DFT results

Calculations on PaCu<sub>2</sub>Sn [P6<sub>3</sub>/mmc] with r²SCAN yield a Pa 6d PDOS at E<sub>F</sub> (states/eV/Pa atom) of 0.17, a Pa 5f PDOS at E<sub>F</sub> (states/eV/Pa atom) of 1.38, a Cu 3d PDOS at E<sub>F</sub> (states/eV/Cu atom) of 0.026, a Sn 5s PDOS at E<sub>F</sub> (states/eV/Sn atom) of 0.011 and a Sn 5p PDOS at E<sub>F</sub> (states/eV/Sn atom) of 0.064.